First-principles data

formula & system & theory & remark & distance of the manganese atom from its nominal lattice position [Å] \\
\hline
4H-CSi & $\mathrm{Mn_{Si}}$ center, 4H polytype, quasi-cubic (k) Si site, charge -1, 4 unpaired electrons & r2SCAN & rough, as its electronic state depends on the k-points & 0.01 \\